When HfTaAlC (P-3m1) (P-3m1 order with 17% unlike pairs) is calculated with r2SCAN (remark: doubtful), the energy difference ΔE with respect to the P3̄m1 arrangement having 0% dissimilar-atom pairs is -16.22 meV/atom.

When trigonal TiTaAlC (P3̄m1) (ordered P3̄m1 structure with 17% unlike-atom pairs) is calculated with PBE (remark: doubtful: it includes the strain energy of another functional's geometry), the energy difference ΔE with respect to the P3̄m1 arrangement having 0% dissimilar-atom pairs is -13.93 meV/atom.

We ran PET-MAD-S 1.6 (machine-learned potential) on hexagonal HfNbAlC (P6₃mc) and found that its energy difference ΔE with respect to the P3̄m1 arrangement having 0% dissimilar-atom pairs is -21.81 meV/atom.